Computed values

AlTaO4 [I41md] was studied in GGA-PBEsol (remark: doubtful), where its effective mass of electrons equals 1.15 m₀. Within EAM (force field), Fe8Co4NiPd3 [Pmm2] is found to have a B0 of 150 GPa.